Computed values

Compound & Symmetry & Case & Theory & Remark & Result \\
\hline
MgZnO₂ & R3m, No. 160 & - & PBEsol & without LO-TO splitting & maximum zone-center phonon frequency (no LO-TO splitting) 542 cm⁻¹ \\
wurtzite cadmium selenide & P6₃mc, No. 186 & - & MACE-MPA-0 (machine-learned potential) & without LO-TO splitting & maximum zone-center phonon frequency (no LO-TO splitting) 164 cm⁻¹ \\
MoSeTe & - & 2D form & PBE & doubtful & VBM depth below vacuum 4.79 eV \\
hexabromodisilane (SiBr₃) & C2/m, No. 12 & applied [100]–[010] shear of +1.12% & HSE06 & - & calculated min. direct gap 5.125 eV \\